[RPBE//rev-vdW-DF2] CH3CH(CH)NC(CH3)NCH(CH)CH3 adsorbed on the Co (0001) facet (remark: the same calculation in rev-vdW-DF2 missed its lab check): formation energy (against CH4(g), NH3(g) and H2(g)) = 11.11 eV
[transition-state theory on r2SCAN+rVV10] amorphous SiO2 with 4.1 OH per nm², reaction [C4H9O3P]H* + Hf(MeCp)2Me(OMe) → [C4H9O3P]Hf(MeCp)2(OMe)* + CH4 (Hf(MeCp)2Me(OMe) = methoxo(methyl)bis(methylcyclopentadienyl)hafnium) at a full inhibitor layer of butylphosphonic acid (bound by BuPO3H2 + OH* → PC4H10O3* + H2O; 3.4 per nm²), less one molecule per cell,, 1.45 nm² cell, gas at 10 Pa (remark: not checked against measurements; one patch of a glass that a learned potential made; the slab has a lower form; with estimated vibrations): Arrhenius activation energy of desorption of the gaseous product (250 °C) = 0.18 eV, log10 of the prefactor of desorption of the gaseous product in s⁻¹ (250 °C) = 14.6, log10 of the rate constant of desorption of the gaseous product in s⁻¹ (250 °C) = 12.9
[rev-vdW-DF2 on r2SCAN+rVV10 geometries] hydrogenated amorphous silicon carbonitride (a-SiCN:H, 39 at.% H, Si36N22C28H54 cell), reaction Si-N + HBr → Si-Br + H-N of one molecule with one Si-N bond, single site chosen for a low-energy product: bond length 1.79 Å, Si under attack bound to 4 N, departing N bound to 3 Si with angles of 112° and 127° to that bond (remark: the same calculation in r2SCAN+rVV10 missed its lab check on reaction energies; the glass is a bond-switching model): reaction energy (from the free gas and the empty glass, negative if favourable) = -1.45 eV
[r2SCAN] WC (space group P-6m2), unsupported (11-20) film with a thickness of 1.75 nm, made, 12 monolayers (remark: magnetic here, unlike the bulk, perhaps spuriously): relaxed interlayer spacing (layers 1 and 2 from the top) = 1.318 Å, relaxed interlayer spacing (layers 2 and 3 from the top) = 1.473 Å, relaxed interlayer spacing (layers 3 and 4 from the top) = 1.451 Å
[transition-state theory on rev-vdW-DF2//r2SCAN+rVV10 (no better than guessing on published processes)] bare W(110) vs. a-SiO2 (4.1 OH/nm²), initial uptake of HfCl4 after the inhibitor 1,3-diisopropylimidazol-2-ylidene (100 Pa; a full layer wherever it stays), precursor gas at 10 Pa (remark: this method missed its lab check on sticking probabilities; first steps on ideal surfaces, not a film's selectivity; one patch of a glass that a learned potential made; the slab has a lower form; this approach missed its lab check on selectivity; uptake on SiO2 may be too high; uptake on W(110) may be too high): log10 of the uptake rate on W(110) over that on SiO2 (150 °C) = 0.0, log10 of the uptake rate on W(110) over that on SiO2 (250 °C) = 0.0, log10 of the uptake rate on W(110) over that on SiO2 (350 °C) = 0.5
[r2SCAN with spin–orbit coupling] Mg2Ir5ZnB2 (space group P4/mbm), r2SCAN structure: product ρλ of resistivity and mean free path (constant mean free path, along a) = 29.8 ×10⁻¹⁶ Ω m², product ρλ of resistivity and mean free path (constant mean free path, along c) = 7.33 ×10⁻¹⁶ Ω m², product ρλ of resistivity and mean free path (constant mean free path, from the conductivity's mean over directions) = 14.7 ×10⁻¹⁶ Ω m²
[r2SCAN] NaCl (space group Fm-3m), cleavage on the (111) plane, cut between atomic planes 1.62 Å apart, with Na outermost on one side and Cl on the other: rigid separation energy (at a rigid opening of 0.15 Å) = 0.028 J/m², rigid separation energy (at a rigid opening of 0.3 Å) = 0.097 J/m², rigid separation energy (at a rigid opening of 0.45 Å) = 0.201 J/m², rigid separation energy (at a rigid opening of 0.6 Å) = 0.332 J/m², rigid separation energy (at a rigid opening of 0.8 Å) = 0.536 J/m², rigid separation energy (at a rigid opening of 1.05 Å) = 0.823 J/m²
[rev-vdW-DF2//r2SCAN+rVV10] SiH(NMe2)3 adsorbed on bare α-Al2O3(0001), not dissociated, surface concentration 0.73E14 cm-2 (remark: not checked against measurements): adsorption energy (negative if bound) = -2.16 eV
[PBEsol (partly with r2SCAN force constants) + T-matrix and Boltzmann transport] monoclinic Ga2O3, substitutional Cu impurity at the Ga site (Cu_{Ga}), octahedral Ga site, neutral, 2 unpaired electrons, 1e20 defects/cm³, axes b < c < a (remark: the same calculation in r2SCAN missed its lab check; leaves out scattering by the defect's spin or reorientation): lattice thermal conductivity at 300 K (along a) = 12.4 W/(m K), lattice thermal conductivity at 300 K (along b) = 20.8 W/(m K), lattice thermal conductivity at 300 K (perpendicular to a and b) = 16.3 W/(m K)
[r2SCAN] Sn atom inserted into amorphous Al2O3, charge state 0, averaged over the lowest-energy site in each cell (remark: not checked against measurements; a learned potential made the glass): solution energy (against bulk Sn) = 3.13 eV, solution energy (against a free Sn atom) = 0.01 eV
[rev-vdW-DF2] bare monoclinic ZrO2(-111), ordered monolayer of the thiol C11H24S (R-SH → RS* + H*, R = undecyl, H* on a surface anion), 4.51 molecules per nm², 2 per cell (remark: this kind of calculation missed its lab check; such changes were mostly too negative; protons moved, so the layer isn't quite the equation's product): change in work function on coating (the step in the vacuum level, with no band bending) = -0.67 eV
[HISS] monoclinic HfO2, N interstitial (N_{i}), M_tot = 0 μ_B at q = +1, M_tot = 1 μ_B at q = 0, metastable state at q = +1 (remark: a lower electronic state was found; such values missed their lab check): relaxation energy (charge +1, from the geometry of charge 0) = 2.42 eV
[rev-vdW-DF2] adlayer of chd on Rh(111), 1.01 nm² cell, chd: 1,3-cyclohexadiene (remark: a forced packing, past saturation): work function (4.0 per nm²) = 3.60 eV, mean Bader charge per adsorbate (4.0 per nm²) = -0.23 e
[r2SCAN+rVV10//rev-vdW-DF2] H transfer from N2H4* to hfac* to form Hhfac* and NH2NH* on the Ir(211) surface, Hhfac: hexafluoroacetylacetone (enol), hfac: hexafluoroacetylacetonate (remark: the same calculation in rev-vdW-DF2 missed its lab check): activation barrier from the separately adsorbed reactants = 0.60 eV
[transition-state theory on r2SCAN-D4//PBE0-D3(BJ)] gas-phase reaction AsMe3 + HF → AsMe2F + CH4 (remark: not checked against measurements; the barrier from the reactants' complex may be much higher): log10 of the rate per molecule in s⁻¹ under 100 Pa of the co-reactant (200 °C) = -16.3, log10 of the rate per molecule in s⁻¹ under 100 Pa of the co-reactant (300 °C) = -12.8, log10 of the rate per molecule in s⁻¹ under 100 Pa of the co-reactant (400 °C) = -10.4
[r2SCAN ΔSCF] In-Ga-O in the amorphous phase (In:Ga at. ratio 1:5), nearest metal to an H on metal at an O vacancy holding one H (charge -1; with two electrons trapped on metals) (remark: not checked against measurements; a learned potential made the glass; some sites include a lasting rearrangement of the glass; most sites are probably less stable than at charge +1): scatter (1σ) of the core-level Ga 2p binding-energy shift (over 6 sites where that is Ga) = 0.19 eV
[ωB97M-V/C-PCM//B3LYP-D4] aqueous cleavage of the Si-N bond of Si(OSi(OH)3)(OH)2-NHSiH3 (a cluster model of nitride with silica on it) by acid hydrolysis with H3O⁺, microsolvated by 3 extra waters, 1 mol/L etchant, associative route (remark: this method missed its lab check; the change with temperature is unreliable; ωB97M-V's Si-N barriers are far below those from measured etch rates): log10 of the Eyring rate per bond in s⁻¹ (80 °C, 1 mol/L of etchant) = 5.7, log10 of the Eyring rate per bond in s⁻¹ (160 °C, 1 mol/L of etchant) = 4.7
[r2SCAN on r2SCAN+rVV10 geometries] pristine Mo(110), C atom (bonded to 3 H and N; one of 2 alike) of intact adsorbed 1,3-dimethylimidazol-2-ylidene, 0.89 nm⁻² coverage: Bader charge of C (ground state) = 0.34 e, Bader charge of C (with the core hole, counting its charge) = -0.79 e, adsorbate's gain of Bader electrons with the core hole (which overstates the charge transfer) = 0.63
[ωB97M(2)//PBE0-D3(BJ)] gaseous MoCl3: energy of the broken-symmetry doublet relative to the quartet = 66.1 kJ/mol
[r2SCAN + harmonic transition-state theory] unsaturated Si bond (backing atoms Ge, Ge, Si) in the vicinity of the boundary between HfO2/SiO2 and Si0.75Ge0.25(001) constrained to the Si in-plane lattice parameter, 0.6 Å into the Si0.75Ge0.25 from interface 4, the lower (001) face of Si0.75Ge0.25 against SiO2, total charge 0, reaction: Si-H → H in one of that atom's back bonds (remark: one path at one site in one model; only H's modes are counted; no tunnelling; the same calculation in HSE06 missed its lab check): kinetic isotope effect on the forward rate, hydrogen over deuterium (at 125 °C) = 1.8, kinetic isotope effect on the forward rate, hydrogen over deuterium (at 400 °C) = 1.6, kinetic isotope effect on the reverse rate, hydrogen over deuterium (at 125 °C) = 1.4, kinetic isotope effect on the reverse rate, hydrogen over deuterium (at 400 °C) = 1.4
[harmonic transition-state theory on rev-vdW-DF2] reaction chain-C6* → CCCCC* + C* on Si-terminated tetragonal WSi2(112), chain-C6: a chain of bare carbon atoms (remark: this method missed its lab check on barriers; the surface itself rearranges; only an estimate, as no saddle converged): log10 of the forward rate constant in s⁻¹ (200 °C) = -5.6, log10 of the forward rate constant in s⁻¹ (300 °C) = -2.2, log10 of the forward rate constant in s⁻¹ (400 °C) = 0.2, log10 of the backward rate constant in s⁻¹ (300 °C, per site at unit coverages) = 3.3
[HISS] Cl on O's site in amorphous In-Ga-Zn oxide (In:Ga:Zn = 10:1:1), Fermi level at the conduction band minimum, against ½Cl2 and ½O2 (remark: a learned potential made the glass; not checked against measurements; some sites trap no further electrons): standard deviation over sites of the formation energy (charge +1) = 0.72 eV
[transition-state theory on ωB97M-V//PBE0-D3(BJ)] gas-phase reaction Ti(tBu)Cl3 → TiHCl3 + Me2C=CH2 (remark: not checked against measurements): log10 of the high-pressure rate constant in s⁻¹ (200 °C) = -2.3, log10 of the high-pressure rate constant in s⁻¹ (300 °C) = 0.5, log10 of the high-pressure rate constant in s⁻¹ (400 °C) = 2.4
[HSE06 on r2SCAN geometries] amorphous InGaZnO4 cooled from the melt at 270 K/ps, O atom (bonded to 3 In and 2 Zn at 2.14 to 2.36 Å), defect-free quenched configuration #7 (remark: such values missed their lab check; a learned potential made the glass): quadrupole coupling C_Q of ¹⁷O = 2.02 MHz
[HSE06 on r2SCAN geometries] Ga-Zn-O in the amorphous phase (Ga:Zn at. ratio 2:1), O atom (bonded to 2 Ga and 2 Zn; to 2 Ga and 1 Zn without the defect; 2.89 Å from the defect) at an O vacancy holding one H (charge -1; as H on metal; the missing O was bonded to 3 Ga; nearest metals Ga at 1.8 Å, Ga at 2.4 Å, Ga at 2.5 Å, Ga at 2.6 Å and Zn at 3.0 Å) (remark: such values missed their lab check; a learned potential made the glass; metals trap two of the electrons, and in HSE06 such forms are almost never as stable as charge +1): quadrupole coupling C_Q of ¹⁷O = 2.73 MHz
[r2SCAN on r2SCAN+rVV10 geometries] substitutional Al on the Zr site with a paired O vacancy at the 180° domain boundary on the (010) plane in polar Pca2₁ ZrO2, opposite sign of tetragonal distortion in the two domains, no polar-layer offset, local Pbca structure, defect of charge +1 at fractional coordinates (0, 0, 0) and (0.25, -0.25, 0.25) of the paraelectric parent, 3-coordinated oxygen site, wall area 54 Å² per defect (remark: not checked against measurements; uncorrected for its images' field, which can attract the wall): binding energy to the wall (positive if they attract) = -0.003 eV, size of its energy difference between the two domains = 0.000 eV
[r2SCAN] fcc-Cu(110) + 1 N adatom/cell, surface unit cell of area 108 Å² (remark: not checked against measurements): fraction of reflected electrons that keep their in-plane wavevector = 0.49, fraction of electrons reflected into another band = 0.00
[r2SCAN+rVV10] bare Ru(0001) surface, inhibitor layer of 1-hexene (bound by BuCHCH2 → C6H11* + ½ H2), lateral cell area 1.57 nm², 0.6 molecules per square nanometre: mean length of the C-Ru bonds to the surface = 2.14 Å, mean Bader charge of a molecule's largest adsorbed fragment = -0.49 e, change in the cell's dipole moment from the uninhibited surface (positive if its positive end points outward) = 0.55 e Å
[r2SCAN+rVV10] clean TiN(100), reaction MoCl5 → MoCl4* + Cl* at a full inhibitor layer of ethanol (bound by EtOH → C2H5O* + ½ H2; 6.7 per nm²), cell footprint 1.78 nm² (remark: not checked against measurements; an unconfirmed saddle): transition-state energy (relative to the separated reactants) = -0.92 eV, shift of the transition-state energy by the inhibitor (inhibited less uninhibited surface, each at its best site) = 4.71 eV
[PBEsol on HSE06 geometries] Si, C-H pair (C_{i}–H_{i}), charge 0, spin 1/2, about C1 symmetry, nucleus: H with 1 C at 1.10 Å, part of the defect, 2.33 Å from the atom with the most spin: isotropic ¹H hyperfine coupling a = -0.72 MHz, axial ¹H hyperfine coupling b (A∥ = a + 2b) = 0.96 MHz, net spin on the atom (in its Voronoi cell) = 0.003 electrons
[transition-state theory on r2SCAN+rVV10 (no better than guessing on published processes)] amorphous Si3N4 (4.3 NH2 and 4.3 NH per nm²) relative to amorphous SiO2 (4.1 OH per nm²), initial uptake of tricarbonyl(trimethylenemethane)ruthenium after the inhibitor (dimethylamino)trimethylsilane (100 Pa; a full layer wherever it stays), precursor gas at 10 Pa (remark: this method missed its lab check on sticking probabilities; first steps on ideal surfaces, not a film's selectivity; one patch of a glass that a learned potential made; the limits are for a further step that takes 1 s or no time; the reference surface relaxed to a lower form; the slab has a lower form; this approach missed its lab check on selectivity; uptake on SiO2 is rough): lower limit of log10 of the uptake rate on Si3N4 over that on SiO2 (150 °C) = 20.0, lower limit of log10 of the uptake rate on Si3N4 over that on SiO2 (250 °C) = 14.7, upper limit of log10 of the uptake rate on Si3N4 over that on SiO2 (150 °C) = 27.7, upper limit of log10 of the uptake rate on Si3N4 over that on SiO2 (250 °C) = 24.6
[CCSD(T)//PBE0-D3(BJ)] the gas-phase reaction GaMe2(OCH2CF3) → GaMe2 + OCH2CF3 (remark: not checked against measurements): bond dissociation enthalpy at 298 K = 432.5 kJ/mol